Relaxed structures from a DFT study of interstitial C near the interface of Al2O3 on 4H-SiC(0001)

They can include metastable forms and reference structures, such as a clean host or a free molecule. Learned potentials proposed many of the starting structures, and made any amorphous part.

A periodic cell (Al50C76H4O81Si75, charge +2), relaxed in r2SCAN:
286
Lattice="11.0974 0 0 -0.4268 11.0892 0 0.2194 0.2714 24.2736" pbc="T T T"
C 8.166 0.782 0.117
C 10.313 3.062 0.216
C 7.302 3.73 0.209
C 4.27 4.422 0.169
C 6.472 6.641 0.219
C 0.428 8.191 0.2
C 5.575 9.614 0.172
C 0.046 0.074 0.288
C 5.163 1.501 0.307
C 3.419 7.494 0.269
C 8.667 8.899 0.252
C 2.578 10.46 0.28
C 2.202 2.319 0.37
C 1.28 5.216 0.366
C 9.448 5.963 0.419
Si 6.473 0.251 0.791
Si 8.594 2.505 0.781
Si 5.596 3.255 0.831
Si 4.729 6.172 0.752
Si 6.879 8.386 0.775
Si 8.987 10.669 0.842
Si 0.447 1.824 0.872
Si 7.718 5.433 0.889
Si 1.692 6.997 0.851
Si 3.913 9.19 0.888
Si 0.863 9.881 0.871
Si 3.481 1.057 0.974
Si 2.627 4.038 0.991
Si 10.693 4.722 1.039
Si 9.903 7.683 0.973
C 6.457 0.284 2.718
C 8.588 2.507 2.72
C 5.591 3.255 2.745
C 4.725 6.211 2.7
C 6.893 8.427 2.702
C 9.01 10.656 2.745
C 3.463 1.045 2.822
C 0.48 1.789 2.773
C 2.608 4.01 2.841
C 7.72 5.456 2.78
C 1.74 6.951 2.765
C 9.87 7.693 2.833
C 3.88 9.189 2.767
C 0.904 9.912 2.767
C 10.707 4.725 2.875
Si 5.174 7.933 3.341
Si 1.746 0.545 3.401
Si 9.857 1.291 3.379
Si 6.881 2.015 3.352
Si 3.903 2.776 3.425
Si 0.902 3.496 3.445
Si 8.984 4.22 3.414
Si 6.006 4.981 3.372
Si 3.038 5.743 3.399
Si 0.051 6.462 3.439
Si 8.144 7.19 3.38
Si 2.176 8.677 3.39
Si 10.287 9.433 3.39
Si 7.304 10.15 3.36
Si 4.333 10.896 3.398
C 1.752 0.545 5.3
C 9.86 1.292 5.291
C 6.872 2.019 5.272
C 3.893 2.767 5.318
C 0.907 3.494 5.329
C 8.996 4.234 5.309
C 6.01 4.984 5.283
C 3.038 5.726 5.302
C 0.048 6.459 5.327
C 8.139 7.2 5.279
C 5.166 7.936 5.263
C 2.179 8.675 5.292
C 10.288 9.438 5.283
C 7.299 10.152 5.27
C 4.317 10.894 5.293
Si 6.449 0.295 5.9
Si 3.463 1.036 5.914
Si 0.472 1.769 5.923
Si 8.569 2.511 5.913
Si 5.605 3.258 5.911
Si 2.613 4 5.936
Si 10.714 4.719 5.913
Si 7.716 5.476 5.894
Si 4.743 6.218 5.91
Si 1.764 6.95 5.914
Si 9.846 7.711 5.859
Si 6.864 8.435 5.897
Si 3.89 9.168 5.902
Si 0.9 9.909 5.898
Si 8.998 10.658 5.899
C 9.82 7.737 7.743
C 6.439 0.294 7.796
C 3.46 1.034 7.808
C 0.478 1.761 7.82
C 8.564 2.515 7.818
C 5.61 3.266 7.812
C 2.602 4.005 7.833
C 10.71 4.7 7.811
C 7.729 5.49 7.801
C 4.746 6.217 7.815
C 1.774 6.945 7.814
C 6.856 8.439 7.802
C 3.882 9.168 7.81
C 0.897 9.896 7.802
C 8.993 10.662 7.801
Si 9.459 5.981 8.315
Si 0.466 8.152 8.326
Si 8.126 0.791 8.432
Si 5.173 1.535 8.42
Si 2.193 2.27 8.438
Si 10.278 2.977 8.418
Si 7.312 3.777 8.448
Si 4.32 4.487 8.438
Si 6.451 6.715 8.433
Si 3.47 7.447 8.438
Si 8.55 8.948 8.416
Si 5.581 9.667 8.446
Si 2.604 10.4 8.431
Si 10.71 11.122 8.414
Si 1.298 5.24 8.471
C 10.806 6.733 9.746
C 8.105 0.797 10.338
C 5.174 1.545 10.299
C 10.28 2.949 10.319
C 4.348 4.475 10.346
C 9.581 6.119 10.304
C 6.47 6.724 10.329
C 0.349 7.993 10.338
C 8.522 8.973 10.327
C 2.577 10.374 10.344
C 10.707 11.08 10.312
C 2.208 2.246 10.359
C 7.353 3.826 10.386
C 1.381 5.136 10.404
C 3.459 7.431 10.354
C 5.558 9.663 10.358
Si 0.497 1.724 10.907
Si 8.554 2.503 10.921
Si 8.968 10.69 10.933
Si 6.394 0.297 10.988
Si 3.489 1.036 10.966
Si 5.627 3.257 10.951
Si 2.677 3.942 10.981
Si 10.781 4.607 10.976
Si 4.77 6.201 10.955
Si 1.833 6.83 11.024
Si 6.819 8.449 11.009
Si 3.867 9.156 10.973
Si 0.885 9.897 10.961
Si 7.712 5.562 11.073
Si 9.704 7.856 11.128
H 0.514 1.679 12.38
H 4.754 6.194 12.445
O 10.495 4.718 12.515
O 6.188 0.34 12.617
O 3.628 1.113 12.635
O 8.442 2.445 12.576
O 5.6 3.176 12.616
O 6.873 8.319 12.605
O 3.762 9.246 12.617
O 0.877 9.578 12.552
O 9.066 10.747 12.563
O 2.782 3.986 12.658
O 7.972 5.774 12.654
O 1.825 6.854 12.658
O 9.699 7.918 12.732
Al 4.266 10.812 13.499
Al 3.967 2.853 13.621
Al 8.028 7.482 13.635
Al 9.357 4.097 13.719
Al 1.991 8.487 13.729
Al 9.58 1.067 13.768
Al 6.896 2.358 13.777
Al 10.146 9.461 13.804
Al 2.58 5.412 13.993
O 10.367 2.64 14.113
O 10.547 11.157 14.38
O 7.977 1.038 14.618
O 5.14 1.915 14.646
O 7.736 3.788 14.585
O 2.699 10.158 14.591
O 2.879 7.095 14.743
O 8.63 8.973 14.664
O 2.101 1.774 14.838
O 3.946 4.386 14.759
O 0.443 8.74 14.799
Al 1.147 11.15 14.925
O 1.256 4.59 14.965
Al 0.727 2.847 15.073
O 9.76 5.245 15.057
O 5.176 10.423 15.124
O 7.598 6.831 15.265
Al 7.917 5.142 15.766
Al 6.696 11.173 15.787
Al 0.125 5.522 16.009
Al 3.844 9.618 16.081
Al 4.762 1.407 16.285
Al 8.125 8.407 16.283
Al 4.464 4.422 16.449
Al 2.847 7.182 16.513
O 10.969 2.405 16.613
Al 0.377 8.627 16.647
O 0.601 10.748 16.624
O 0.986 6.904 16.655
O 6.267 4.395 16.759
O 4.534 8.009 16.839
O 2.314 8.91 16.838
O 6.426 1.394 16.893
O 7.359 10.024 16.928
O 3.483 11.137 17.003
O 4.082 2.804 17.161
O 9.702 8.472 17.157
O 8.908 5.084 17.323
O 3.264 5.55 17.275
Al 0.245 1.007 17.632
O 0.36 4.709 17.646
Al 6.867 2.951 17.721
O 7.287 7.448 17.732
Al 10.052 3.582 17.756
Al 1.933 10.479 17.855
O 8.551 2.642 18.108
Al 5.622 7.782 18.234
O 1.885 1.137 18.383
Al 1.889 5.187 18.43
Al 8.649 6.489 18.38
Al 3.31 2.152 18.615
O 0.583 9.082 18.601
O 9.667 11.207 18.551
Al 7.11 10.317 18.71
O 5.535 9.487 18.899
Al 9.899 9.106 18.996
O 10.694 2.554 19.177
O 2.4 3.585 19.223
O 2.691 10.019 19.348
Al 9.156 1.45 19.407
O 6.162 3.465 19.361
O 9.829 7.254 19.431
O 4.621 1.19 19.472
O 5.353 6.46 19.524
O 7.376 0.823 19.553
O 8.177 9.296 19.618
O 1.693 6.457 19.684
Al 4.303 10.471 19.688
O 8.135 5.51 19.77
Al 1.783 8.432 19.829
Al 6.473 5.122 19.955
Al 1.034 2.838 20.116
Al 5.925 2.051 20.465
O 3.391 8.15 20.592
Al 9.437 6.29 20.931
O 10.204 9.709 20.936
O 1.528 1.364 21.038
Al 4.416 6.901 21.074
O 9.628 1.18 21.198
O 0.659 4.184 21.167
Al 1.5 5.816 21.429
Al 8.517 9.184 21.412
O 4.512 10.342 21.447
Al 11.162 0.265 21.485
O 1.365 9.095 21.513
O 4.423 2.558 21.597
O 3.413 5.474 21.6
O 11.025 6.846 21.74
O 8.283 7.396 21.718
O 7.208 2.341 21.792
O 6.441 5.146 21.787
O 5.729 7.888 21.854
O 9.247 4.689 22.015
Al 3.024 9.334 22.041
O 7.275 10.368 21.963
Al 2.991 1.437 22.127
Al 8.267 0.948 22.377
Al 7.656 3.958 22.518
Al -0.002 8.522 22.525
Al 5.759 9.607 22.481
Al 3.935 4.066 22.608
Al 6.881 6.787 22.566
Al 10.838 4.189 22.725
O 2.749 10.956 23.034
O 0.387 0.355 23.139
O 3.509 8.026 23.112
O 9.371 9.152 23.112
O 2.602 2.815 23.17
O 1.224 5.239 23.212
H 5.357 1.766 23.487
H 9.721 6.28 23.605

A periodic cell (Al50C76H4O81Si75, charge +3, net moment 1 μB), relaxed in r2SCAN:
286
Lattice="11.0974 0 0 -0.4268 11.0892 0 0.2194 0.2714 24.2736" pbc="T T T"
C 8.165 0.773 0.111
C 10.302 3.051 0.201
C 7.29 3.721 0.2
C 4.256 4.42 0.162
C 6.456 6.634 0.211
C 3.396 7.497 0.249
C 0.406 8.18 0.191
C 8.655 8.891 0.242
C 5.558 9.611 0.167
C 0.043 0.077 0.254
C 5.152 1.494 0.292
C 2.195 2.32 0.347
C 1.26 5.206 0.349
C 2.546 10.469 0.254
C 9.431 5.95 0.409
Si 4.718 6.162 0.75
Si 6.465 0.239 0.79
Si 8.584 2.493 0.777
Si 5.587 3.244 0.823
Si 6.864 8.37 0.778
Si 0.442 1.824 0.87
Si 7.703 5.419 0.885
Si 1.677 6.984 0.852
Si 3.903 9.178 0.892
Si 0.849 9.844 0.881
Si 8.97 10.643 0.851
Si 3.473 1.05 0.97
Si 2.622 4.031 0.987
Si 10.676 4.707 1.033
Si 9.886 7.661 0.97
C 6.438 0.27 2.707
C 8.57 2.491 2.707
C 5.568 3.238 2.729
C 4.698 6.201 2.685
C 6.875 8.414 2.695
C 8.999 10.639 2.74
C 3.441 1.028 2.811
C 0.463 1.774 2.762
C 2.582 3.995 2.83
C 7.699 5.442 2.769
C 1.715 6.938 2.757
C 9.85 7.677 2.823
C 3.855 9.177 2.76
C 0.88 9.896 2.762
C 10.686 4.711 2.863
Si 6.862 1.998 3.344
Si 5.154 7.918 3.336
Si 1.724 0.529 3.406
Si 9.84 1.274 3.376
Si 3.878 2.759 3.414
Si 0.875 3.481 3.444
Si 8.966 4.2 3.404
Si 5.983 4.964 3.355
Si 3.009 5.728 3.393
Si 0.024 6.445 3.443
Si 8.129 7.174 3.379
Si 2.154 8.658 3.397
Si 10.265 9.406 3.408
Si 7.286 10.136 3.355
Si 4.315 10.883 3.398
C 5.141 7.917 5.249
C 1.722 0.52 5.298
C 9.837 1.266 5.277
C 6.846 1.995 5.255
C 3.856 2.742 5.297
C 0.868 3.476 5.322
C 8.974 4.205 5.285
C 5.977 4.96 5.252
C 2.996 5.707 5.286
C 0.017 6.438 5.323
C 8.124 7.181 5.268
C 2.152 8.654 5.293
C 10.263 9.404 5.299
C 7.279 10.137 5.256
C 4.292 10.875 5.288
Si 6.427 0.272 5.896
Si 3.43 1.014 5.913
Si 0.441 1.75 5.926
Si 8.547 2.485 5.898
Si 5.568 3.231 5.877
Si 2.572 3.975 5.913
Si 10.676 4.709 5.929
Si 7.696 5.447 5.851
Si 4.702 6.191 5.868
Si 1.722 6.93 5.924
Si 9.827 7.675 5.911
Si 6.85 8.419 5.869
Si 3.864 9.148 5.897
Si 0.872 9.884 5.924
Si 8.979 10.635 5.904
C 7.696 5.443 7.716
C 6.416 0.259 7.795
C 3.427 1.009 7.804
C 0.439 1.747 7.817
C 8.536 2.486 7.787
C 5.563 3.224 7.765
C 2.559 3.967 7.808
C 10.664 4.71 7.823
C 4.694 6.182 7.772
C 1.716 6.915 7.82
C 9.821 7.67 7.803
C 6.847 8.415 7.764
C 3.858 9.143 7.806
C 0.872 9.867 7.816
C 8.972 10.635 7.801
Si 6.435 6.67 8.274
Si 8.108 0.771 8.435
Si 5.141 1.499 8.409
Si 2.149 2.239 8.442
Si 10.239 2.974 8.432
Si 7.265 3.742 8.372
Si 4.272 4.428 8.37
Si 9.363 5.949 8.419
Si 3.414 7.426 8.397
Si 0.429 8.137 8.445
Si 8.554 8.913 8.415
Si 5.568 9.624 8.43
Si 2.574 10.378 8.445
Si 10.69 11.104 8.43
Si 1.273 5.191 8.455
C 6.514 6.568 10.145
C 8.082 0.804 10.347
C 5.162 1.516 10.287
C 10.224 2.963 10.321
C 7.276 3.909 10.271
C 4.26 4.423 10.308
C 9.174 5.919 10.333
C 0.422 8.089 10.348
C 8.551 8.934 10.326
C 10.7 11.085 10.318
C 2.162 2.245 10.358
C 1.233 5.176 10.368
C 3.438 7.396 10.354
C 5.581 9.569 10.373
C 2.587 10.371 10.356
Si 4.749 6.142 10.541
C 7.629 5.444 10.636
Si 6.896 8.329 10.846
Si 0.435 1.736 10.907
Si 8.499 2.563 10.906
Si 5.599 3.237 10.923
Si 0.868 9.833 10.947
Si 8.974 10.678 10.929
Si 6.391 0.256 10.979
Si 3.461 1.032 10.961
Si 2.538 3.969 10.968
Si 10.563 4.697 10.963
Si 1.699 6.861 10.989
Si 9.781 7.667 10.985
Si 3.857 9.129 10.977
Si 7.047 5.972 12.275
H 0.47 1.698 12.379
O 10.519 4.7 12.547
H 5.586 5.652 12.495
O 7.052 7.686 12.456
O 6.165 0.238 12.594
O 3.618 1.112 12.628
O 8.362 2.572 12.561
O 5.591 3.172 12.593
O 2.749 4.014 12.635
O 1.852 6.844 12.643
O 9.776 7.912 12.646
O 3.752 9.2 12.628
O 0.874 9.636 12.589
O 9.081 10.75 12.564
O 8.211 5.713 13.327
Al 4.251 10.812 13.503
Al 3.884 2.824 13.637
Al 2.022 8.483 13.706
Al 10.299 9.506 13.697
Al 9.612 1.051 13.789
Al 6.906 2.405 13.807
Al 9.365 4.134 13.764
Al 8.435 7.486 13.845
Al 2.556 5.439 13.961
O 10.347 2.638 14.126
O 10.617 11.192 14.362
O 7.98 1.024 14.572
O 5.133 1.914 14.628
O 2.738 10.201 14.593
O 7.753 3.725 14.745
O 3.95 4.41 14.728
O 2.908 7.11 14.738
O 8.778 9.029 14.669
O 2.154 1.853 14.781
O 0.492 8.727 14.794
Al 1.209 11.211 14.905
Al 0.728 2.88 15.048
O 1.283 4.611 14.976
O 5.208 10.42 15.125
O 9.822 5.202 15.182
O 7.74 6.943 15.432
Al 7.97 5.178 15.816
Al 6.701 11.218 15.783
Al 0.199 5.533 16.057
Al 3.875 9.647 16.091
Al 4.774 1.446 16.282
Al 8.188 8.503 16.343
Al 4.464 4.457 16.427
Al 2.878 7.208 16.509
O 11.017 2.436 16.614
Al 0.42 8.662 16.635
O 0.657 10.798 16.606
O 1.027 6.934 16.686
O 6.252 4.468 16.78
O 4.562 8.031 16.844
O 2.348 8.943 16.843
O 6.44 1.444 16.875
O 7.395 10.09 16.932
O 3.515 11.169 17.012
O 4.085 2.838 17.146
O 9.757 8.555 17.179
O 3.28 5.576 17.276
O 8.882 5.087 17.403
Al 0.281 1.033 17.624
Al 6.902 3.008 17.684
O 0.383 4.733 17.684
Al 10.067 3.605 17.754
O 7.317 7.537 17.815
Al 1.962 10.511 17.862
O 8.575 2.635 18.085
Al 5.634 7.808 18.249
O 1.909 1.174 18.398
Al 1.919 5.215 18.443
Al 8.639 6.515 18.419
Al 3.34 2.187 18.61
O 0.618 9.119 18.607
O 9.724 11.231 18.571
Al 7.122 10.344 18.718
O 5.55 9.519 18.91
Al 9.933 9.14 18.996
O 10.703 2.583 19.184
O 2.433 3.614 19.238
O 6.194 3.481 19.346
Al 9.182 1.47 19.398
O 9.837 7.285 19.445
O 2.703 10.058 19.367
O 4.644 1.216 19.47
O 5.352 6.469 19.523
O 7.393 0.848 19.564
O 8.213 9.356 19.629
O 1.709 6.482 19.698
Al 4.317 10.502 19.693
O 8.129 5.546 19.813
Al 1.805 8.449 19.818
Al 6.471 5.134 19.95
Al 1.057 2.849 20.1
Al 5.97 2.06 20.434
O 3.419 8.175 20.576
Al 9.437 6.309 20.941
O 1.538 1.373 21.043
O 10.228 9.708 20.968
Al 4.417 6.905 21.057
O 9.644 1.186 21.204
O 0.67 4.189 21.163
Al 1.498 5.825 21.424
Al 8.521 9.201 21.409
Al 11.179 0.278 21.463
O 1.379 9.081 21.511
O 4.506 10.372 21.462
O 4.439 2.571 21.594
O 3.411 5.49 21.604
O 8.283 7.417 21.732
O 7.218 2.349 21.791
O 6.425 5.151 21.79
O 11.023 6.843 21.755
O 5.72 7.898 21.856
O 9.245 4.695 22.02
Al 3.033 9.335 22.02
O 7.272 10.377 21.965
Al 3.02 1.447 22.102
Al 8.269 0.955 22.363
Al 7.652 3.967 22.508
Al -0.01 8.532 22.5
Al 5.759 9.615 22.473
Al 3.945 4.075 22.591
Al 6.874 6.794 22.556
Al 10.834 4.181 22.706
O 2.718 10.956 23.039
O 0.385 0.349 23.138
O 3.491 8.028 23.107
O 9.363 9.171 23.117
O 2.605 2.812 23.162
O 1.22 5.229 23.211
H 5.347 1.757 23.471
H 9.706 6.269 23.596

A periodic cell (Al50C76H4O81Si75, charge +4), relaxed in r2SCAN:
286
Lattice="11.0974 0 0 -0.4268 11.0892 0 0.2194 0.2714 24.2736" pbc="T T T"
C 8.164 0.773 0.106
C 0.037 0.079 0.238
C 10.301 3.047 0.197
C 7.29 3.722 0.194
C 4.254 4.426 0.159
C 6.455 6.636 0.207
C 3.387 7.513 0.24
C 0.401 8.179 0.189
C 8.654 8.888 0.237
C 5.558 9.614 0.164
C 2.538 10.479 0.241
C 5.154 1.498 0.288
C 2.193 2.326 0.335
C 1.251 5.202 0.334
C 9.431 5.947 0.406
Si 6.47 0.238 0.791
Si 8.585 2.488 0.776
Si 5.594 3.244 0.825
Si 4.725 6.16 0.756
Si 6.865 8.367 0.78
Si 0.447 1.821 0.874
Si 7.704 5.415 0.886
Si 1.678 6.982 0.859
Si 3.912 9.183 0.9
Si 0.856 9.838 0.883
Si 8.971 10.638 0.851
Si 3.481 1.052 0.972
Si 2.633 4.028 0.991
Si 10.672 4.697 1.036
Si 9.886 7.655 0.973
C 6.437 0.272 2.705
C 8.569 2.492 2.704
C 5.566 3.241 2.727
C 4.695 6.205 2.684
C 6.873 8.416 2.694
C 8.999 10.641 2.738
C 3.44 1.03 2.808
C 0.463 1.775 2.761
C 2.579 3.998 2.828
C 7.698 5.444 2.767
C 1.713 6.938 2.757
C 9.849 7.678 2.821
C 3.853 9.18 2.761
C 0.878 9.898 2.757
C 10.685 4.711 2.862
Si 6.863 1.998 3.349
Si 5.157 7.919 3.344
Si 1.725 0.529 3.411
Si 9.84 1.274 3.379
Si 3.88 2.759 3.42
Si 0.874 3.481 3.45
Si 8.965 4.199 3.408
Si 5.984 4.963 3.361
Si 3.01 5.728 3.403
Si 0.021 6.443 3.448
Si 8.129 7.174 3.384
Si 2.155 8.658 3.403
Si 10.264 9.405 3.413
Si 7.287 10.136 3.36
Si 4.318 10.885 3.405
C 1.721 0.521 5.298
C 9.836 1.268 5.276
C 6.845 1.997 5.255
C 3.855 2.744 5.296
C 0.867 3.478 5.323
C 8.973 4.207 5.285
C 5.975 4.963 5.251
C 2.995 5.708 5.288
C 0.016 6.439 5.323
C 8.123 7.183 5.267
C 5.14 7.918 5.25
C 2.151 8.655 5.292
C 10.262 9.405 5.298
C 7.278 10.139 5.255
C 4.292 10.877 5.289
Si 6.426 0.275 5.903
Si 3.428 1.015 5.92
Si 0.439 1.752 5.932
Si 8.546 2.488 5.903
Si 5.567 3.233 5.883
Si 2.57 3.977 5.922
Si 10.674 4.711 5.936
Si 7.695 5.449 5.856
Si 4.7 6.193 5.876
Si 1.72 6.932 5.932
Si 9.825 7.678 5.917
Si 6.849 8.422 5.876
Si 3.862 9.15 5.905
Si 0.87 9.886 5.93
Si 8.977 10.638 5.91
C 7.695 5.444 7.716
C 6.415 0.261 7.796
C 3.426 1.01 7.805
C 0.438 1.748 7.817
C 8.536 2.487 7.788
C 5.561 3.226 7.766
C 2.559 3.969 7.81
C 10.663 4.712 7.824
C 4.693 6.183 7.771
C 1.716 6.916 7.822
C 9.82 7.671 7.804
C 6.846 8.417 7.765
C 3.857 9.144 7.808
C 0.872 9.867 7.817
C 8.971 10.637 7.801
Si 6.433 6.672 8.279
Si 8.107 0.773 8.441
Si 5.14 1.501 8.414
Si 2.148 2.24 8.447
Si 10.238 2.976 8.436
Si 7.264 3.745 8.376
Si 4.271 4.432 8.378
Si 9.361 5.95 8.424
Si 3.415 7.426 8.405
Si 8.553 8.915 8.42
Si 5.567 9.625 8.435
Si 10.689 11.106 8.435
Si 1.271 5.192 8.46
Si 0.428 8.139 8.45
Si 2.573 10.379 8.45
C 6.513 6.571 10.145
C 8.082 0.807 10.349
C 5.161 1.517 10.289
C 10.223 2.964 10.322
C 7.274 3.911 10.271
C 4.259 4.425 10.31
C 9.171 5.92 10.334
C 0.42 8.09 10.35
C 8.55 8.936 10.328
C 10.699 11.087 10.319
C 2.161 2.246 10.359
C 1.231 5.177 10.369
C 3.439 7.396 10.358
C 5.58 9.571 10.374
C 2.586 10.371 10.357
C 7.626 5.446 10.636
Si 4.752 6.141 10.564
Si 6.895 8.33 10.849
Si 0.435 1.737 10.91
Si 8.498 2.566 10.909
Si 5.597 3.237 10.928
Si 8.973 10.68 10.933
Si 6.391 0.258 10.982
Si 3.46 1.032 10.963
Si 2.537 3.969 10.971
Si 10.56 4.699 10.966
Si 1.698 6.862 10.992
Si 9.779 7.667 10.988
Si 3.856 9.13 10.982
Si 0.867 9.834 10.95
Si 7.042 5.975 12.274
H 0.472 1.699 12.381
O 10.511 4.703 12.549
H 5.564 5.67 12.467
O 7.049 7.687 12.456
O 6.166 0.241 12.595
O 3.615 1.111 12.628
O 8.359 2.582 12.562
O 5.591 3.176 12.595
O 2.744 4.013 12.636
O 1.852 6.844 12.644
O 9.774 7.909 12.647
O 3.751 9.202 12.631
O 0.874 9.636 12.59
O 9.083 10.751 12.567
O 8.195 5.709 13.333
Al 4.253 10.816 13.507
Al 3.87 2.818 13.646
Al 2.025 8.481 13.707
Al 10.302 9.503 13.701
Al 9.616 1.046 13.796
Al 6.904 2.405 13.807
Al 9.359 4.126 13.764
Al 8.434 7.484 13.848
Al 2.556 5.439 13.962
O 10.348 2.635 14.126
O 10.621 11.189 14.365
O 7.981 1.023 14.57
O 5.129 1.908 14.625
O 2.741 10.203 14.598
O 3.948 4.408 14.726
O 2.91 7.11 14.737
O 8.78 9.029 14.669
O 2.16 1.858 14.777
O 7.752 3.719 14.753
O 0.495 8.72 14.794
Al 1.214 11.214 14.902
Al 0.729 2.882 15.046
O 1.281 4.612 14.974
O 5.209 10.422 15.129
O 9.818 5.201 15.18
O 7.741 6.945 15.436
Al 7.969 5.179 15.814
Al 6.704 11.216 15.781
Al 0.197 5.535 16.051
Al 3.876 9.647 16.092
Al 4.777 1.44 16.281
Al 8.192 8.504 16.34
Al 4.466 4.456 16.423
Al 2.883 7.206 16.506
O 11.02 2.432 16.614
Al 0.426 8.658 16.631
O 0.664 10.797 16.605
O 1.032 6.93 16.691
O 6.252 4.473 16.779
O 4.566 8.032 16.839
O 2.351 8.94 16.849
O 6.442 1.44 16.875
O 7.4 10.091 16.934
O 3.519 11.166 17.023
O 4.088 2.835 17.14
O 9.762 8.552 17.178
O 3.284 5.577 17.274
O 8.878 5.082 17.404
Al 0.285 1.026 17.615
Al 6.907 3.009 17.669
Al 10.066 3.602 17.748
O 0.378 4.731 17.678
O 7.325 7.541 17.819
Al 1.964 10.509 17.865
O 8.576 2.625 18.076
Al 5.641 7.808 18.236
O 1.907 1.176 18.404
Al 1.917 5.216 18.428
Al 8.646 6.515 18.415
Al 3.34 2.189 18.601
O 0.618 9.12 18.609
O 9.735 11.23 18.579
Al 7.122 10.343 18.715
O 5.552 9.515 18.913
Al 9.934 9.139 18.985
O 10.694 2.592 19.192
O 2.436 3.617 19.232
O 6.203 3.476 19.339
Al 9.186 1.472 19.392
O 9.839 7.288 19.449
O 2.702 10.056 19.376
O 4.642 1.219 19.474
O 5.358 6.463 19.51
O 7.393 0.846 19.572
O 8.219 9.362 19.629
O 1.708 6.479 19.691
Al 4.318 10.506 19.683
O 8.134 5.548 19.815
Al 1.805 8.443 19.81
Al 6.478 5.128 19.934
Al 1.061 2.846 20.085
Al 5.984 2.053 20.418
O 3.416 8.165 20.576
Al 9.435 6.308 20.936
O 1.539 1.373 21.043
Al 4.424 6.893 21.027
O 10.232 9.699 20.984
O 9.646 1.181 21.206
O 0.682 4.18 21.167
Al 1.502 5.82 21.406
Al 8.519 9.199 21.403
Al 11.181 0.276 21.452
O 1.381 9.072 21.512
O 4.502 10.371 21.459
O 4.442 2.572 21.598
O 3.412 5.493 21.604
O 8.284 7.417 21.737
O 7.217 2.346 21.792
O 6.421 5.147 21.783
O 11.024 6.83 21.761
O 5.708 7.89 21.857
O 9.244 4.691 22.02
Al 3.037 9.33 21.999
O 7.27 10.37 21.968
Al 3.025 1.45 22.088
Al 8.266 0.951 22.352
Al 7.65 3.964 22.497
Al 6.869 6.789 22.546
Al -0.017 8.53 22.483
Al 5.756 9.61 22.464
Al 3.955 4.077 22.578
Al 10.831 4.172 22.692
O 2.717 10.957 23.041
O 0.391 0.359 23.135
O 3.486 8.043 23.118
O 9.359 9.17 23.122
O 2.606 2.812 23.165
O 1.222 5.226 23.214
H 5.349 1.762 23.467
H 9.705 6.265 23.593
